Simulation summary

Task: estimate the r2SCAN meta-GGA result for an O atom (bonded to 1 In and 2 Ga; 3.29 Å from the defect) at interstitial H (charge -1; as a hydroxyl; nearest metals In at 2.6 Å, In at 2.6 Å, Ga at 2.7 Å, In at 2.7 Å and Ga at 3.0 Å) in amorphous phase of In-Ga-Zn-O with 3:2:1 cation stoichiometry (remark: such values missed their lab check; a learned potential made the glass; it may ionize in a larger cell; metals trap two of the electrons, and in HSE06 such forms are almost never as stable as charge +1).
Answer: ¹⁷O quadrupolar coupling constant C_Q 5.05 MHz and asymmetry parameter of the nuclear quadrupole interaction 0.54

Q: What does r2SCAN meta-GGA give for an O atom (bonded to 4 In; 2.92 Å from the defect) at an O vacancy with one H 3.3 Å away (charge -1; as H on metal; the missing O was bonded to 2 Ga and 1 Zn; the metals nearest to the vacant site are Ga at 1.6 Å, In at 2.0 Å, Ga at 2.2 Å, Zn at 3.3 Å and In at 3.7 Å) in amorphous phase of In-Ga-Zn-O with 10:1:1 cation stoichiometry (remark: such values missed their lab check; a learned potential made the glass; it may ionize in a larger cell; metals trap two of the electrons, and in HSE06 such forms are almost never as stable as charge +1; includes a lasting rearrangement of the glass; the sign means little, as η is near 1)?
A: The ¹⁷O quadrupolar coupling constant C_Q is -1.98 MHz and the asymmetry parameter of the nuclear quadrupole interaction is 0.99.

Q: What does r2SCAN meta-GGA give for an O atom (bonded to 4 Ga at 1.90 to 2.15 Å) in indium gallium oxide (amorphous, 2 In per 1 Ga) (pristine structure from quench run 4) (remark: such values missed their lab check; a learned potential made the glass)?
A: The ¹⁷O quadrupolar coupling constant C_Q is 1.52 MHz and the asymmetry parameter of the nuclear quadrupole interaction is 0.76.

Task: estimate the HSE06 on r2SCAN geometries result for an O atom (bonded to 3 In; to 4 In without the defect; 3.35 Å from the defect) at an O vacancy holding one H (charge +1; as H on metal; the missing O was bonded to 4 In; nearest metals In at 2.3 Å, In at 2.4 Å, In at 2.5 Å, In at 2.6 Å and In at 3.5 Å) in amorphous-phase In2O3 (remark: such values missed their lab check; a learned potential made the glass).
Answer: ¹⁷O quadrupolar coupling constant C_Q 5.60 MHz

Q: What does r2SCAN meta-GGA give for an O atom (bonded to 3 Ga; 3.38 Å from the defect) at an O vacancy (charge +2; the missing O was bonded to 1 In and 2 Ga; nearest metals Ga at 2.0 Å, Ga at 2.3 Å, In at 2.5 Å, Ga at 2.9 Å and Ga at 3.1 Å) in amorphous In-Ga oxide (In:Ga = 1:2) (remark: such values missed their lab check; a learned potential made the glass)?
A: The ¹⁷O quadrupolar coupling constant C_Q is 5.45 MHz and the asymmetry parameter of the nuclear quadrupole interaction is 0.27.

Q: What does r2SCAN meta-GGA give for an O atom (neighbours Ga at 1.90 Å (which has 4 O), Zn at 1.99 Å (5 O), Ga at 2.00 Å (3 O); 2.53 Å from the defect) at an O vacancy (charge 0; the missing O was bonded to 3 Ga; nearest metals Ga at 2.2 Å, Ga at 2.3 Å, Ga at 2.3 Å, Zn at 2.8 Å and Ga at 3.1 Å) in amorphous phase of In-Ga-Zn-O with 1:4:1 cation stoichiometry (remark: such values missed their lab check; a learned potential made the glass; includes a lasting rearrangement of the glass)?
A: The ¹⁷O quadrupolar coupling constant C_Q is -5.96 MHz and the asymmetry parameter of the nuclear quadrupole interaction is 0.66.

Task: estimate the r2SCAN meta-GGA result for an O atom (bonded to 1 Ga and 2 Zn; 3.36 Å from the defect) at interstitial H (charge -1; as H on metal; nearest metals Ga at 1.6 Å, Ga at 2.7 Å, Zn at 2.8 Å, Zn at 3.0 Å and Ga at 3.0 Å) in gallium zinc oxide (amorphous, 2 Ga per 1 Zn) (remark: such values missed their lab check; a learned potential made the glass; usually not the lowest form at this charge; includes a lasting rearrangement of the glass).
Answer: ¹⁷O quadrupolar coupling constant C_Q 5.18 MHz and asymmetry parameter of the nuclear quadrupole interaction 0.70

Q: What does HSE06 on r2SCAN geometries give for an O atom (bonded to 2 In and 3 Zn at 1.95 to 2.64 Å) in indium zinc oxide (amorphous, 2 In per 1 Zn) (pristine structure from quench run 4) (remark: such values missed their lab check; a learned potential made the glass)?
A: The ¹⁷O quadrupolar coupling constant C_Q is 1.90 MHz.